## a free-standing (-111) film of 8 cation layers cut from monoclinic (P21/c) Hf0.5Zr0.5O2, Hf and Zr in alternate planes, with 4 H2O taken up on each face per 44 Å² cell
r2SCAN+rVV10 results
remark: not checked against measurements; some molecules are loosely bound and turn easily; sensitive to the arrangement of H
mean nearest-neighbor cation–anion distance in cation layer 7 from the face with higher E_vac: 2.134 Å
mean nearest-neighbor cation–anion distance in cation layer 8 from the face with higher E_vac: 2.143 Å

## freestanding (011)-oriented ZrO2 thin film 8 cation layers thick, cut from the ferroelectric orthorhombic Pca2_1 phase, polar axis along c, under +1.5% biaxial strain, clean surfaces labeled by the as-cut polarization
r2SCAN+rVV10 results
remark: not checked against measurements; the film left that phase as it relaxed, and what it became depends on the search
average bond length in cation layer 7 from the positive polar surface: 2.146 Å
average bond length in cation layer 8 from the positive polar surface: 2.122 Å